Compound	Space group	System	Theory	Result
I7InPbSn	Cm	-	HSEsol	calculated direct band gap 2.087 eV
N2ScV	R-3m	-	LAK	DOS within ~0.2 eV of EF 0.454 states/eV per atom; mean Fermi speed 3.492 10⁵ m/s
La2Si2Te	R-3m	keeping the La2Ge2Te lattice	r2SCAN meta-GGA	DOS within ~0.2 eV of EF 0.374 states/eV per atom; polarization-averaged intraband plasma energy 3.581 eV; intraband plasma energy for polarisation parallel to the basal plane 4.306 eV; bare c-axis plasma frequency ωp,c 1.179 eV; ρ × λ (directional average) 23.47 10⁻¹⁶ Ω m²; product of resistivity and electron mean free path in the ab plane 16.54 10⁻¹⁶ Ω m²
CdZn3S3Te	P3m1	-	r2SCAN meta-GGA	enthalpy of formation -0.75 eV/atom
Ti2Cr2CN	Imma	-	GGA-PBEsol	longitudinal sound velocity vl (polycrystalline) 8.994 km/s; S-wave velocity of the polycrystalline material 5.251 km/s; Debye temperature (elastic) 795.5 K
CuS	Pmmn	-	HSE12s	calculated VBM–CBM gap 0.00 eV
AsCa2CsRbSb	P4mm	-	r2SCAN meta-GGA	effective mass of electrons 0.26 mₑ
C3GeSi2	Cm	-1% (001) biaxial strain	DFT-LDA	calculated direct band gap 1.855 eV
CSi3	P-6m2	+2.25% (0001) biaxial strain, out-of-plane dimension fixed	HSE06 hybrid DFT	DOS within ~0.2 eV of EF 0.081 states/eV per atom; strain energy Es 12.90 meV/atom; direction-averaged in-plane stress σip (positive for tension) 5.906 GPa
AlBa3Ga2La3Si3	C2	-	GGA-PBEsol	average volume per atom 28.7 Å³/atom
Ga3NP2	P3m1	-	MVS	calculated VBM–CBM gap 0.00 eV
BiCaI6K	P312	-	WC	enthalpy of formation -1.34 eV/atom